First-principles data

HSE06 hybrid DFT gives the F-decorated V_O near the interface between Al2O3 and cation-terminated In0.5Ga0.5As(001) (0.1 Å into the In0.5Ga0.5As from interface 1, the upper cation-terminated (001) face of In0.5Ga0.5As against Al2O3) (remark: one site in one model; shallow levels aren't counted; includes a wider rearrangement of the stack) a q (E_VBM ≤ E_F ≤ E_CBM, In0.5Ga0.5As) of 1 e.